Q: What does RPBE on rescaled PBEsol geometries give for (0001) cleavage with Cr replacing Co atoms at the fracture plane in cobalt metal (Co) (P6₃/mmc, no. 194) (4.78 Cr atoms/nm² (1 per 4 primitive surface cells), charge-neutral supercell, cleaved between atomic layers 1.98 Å apart) (remark: the same calculation in PBEsol missed its lab check)?
A: The segregation energy per Cr atom from the bulk to the relaxed fracture surface (negative for an embrittler) is 0.07 eV and the relative shift of the relaxed separation work from the pure-crystal value is 1.4 %.

Q: What does scalar-relativistic Hartree-Fock give for the Re + Tl system (two neutral atoms in free space) (spin treatment: unrestricted, state: lowest found) (remark: unlike r2SCAN's)?
A: The net number of unpaired spins at a separation of 0.6 Å is 2, the net number of unpaired spins at a separation of 0.8 Å is 2, the net number of unpaired spins at a separation of 0.9 Å is 2, the net number of unpaired spins at a separation of 1.6 Å is 4 and the net number of unpaired spins at a separation of 1.8 Å is 4.

Task: estimate the PBE0-D3(BJ)/SMD//B3LYP-D4 with 12 explicit outer waters result for the protolytic equilibrium [Mg(C₃H₂O₄)(H₂O)₄] ⇌ [Mg(C₃H₂O₄)(OH)(H₂O)₃]⁻ + H⁺ in aqueous medium (ligand, in any protonation state: malonate) (remark: the same calculation in ωB97M-V/SMD missed its lab check; the method's mean absolute error on like measurements is 2.2 log units).
Answer: ionisation constant pKa at 25 °C 8.7

Q: What does DD-r²SCAN give for a Hᵢ-P_Te pair in zinc blende cadmium(II) telluride (lowest formation energy configuration for each q) (remark: not checked against measurements)?
A: The P_min (q = 0), lowest principal value of the elastic dipole tensor P_ij (P > 0 for expansion) is -1.5 eV, the middle principal value of the elastic dipole tensor P_ij at q = 0 (positive = expands the crystal) is -1.5 eV and the largest principal value of the elastic dipole tensor in charge state 0 (positive for lattice expansion) is -0.3 eV.